HfNbSi₄C₆ (space group Cm, No. 8) was studied in MACE-MPA-0 (machine-learned potential), where its lowest optical phonon at the zone centre (negative if imaginary) equals 103.0 cm⁻¹.
Sc₁₀CoRu (space group P-1, No. 2) was studied in HSE06, where its net magnetic moment equals 0.05 μB per atom.